Computed values

According to r²SCAN on r²SCAN+rVV10 geometries, a surface Zn atom (bonded to 3 O; 1.4 Å below the adsorbate-free surface's top heavy atom) beside reacted SiH3(NiPr2) (split into C6H16NSi (on O) and H (on Zn)) on hydroxylated w-ZnO(0001) with a bridging OH coverage of 5.6 nm⁻² (adsorbed at an areal density of 0.92/nm²) (remark: the slab has an unscreened polarization field; other products may be lower) has a Zn Bader charge (ground state) of 1.23 e and a final-state Bader charge of Zn, including the core-hole charge of 1.77 e.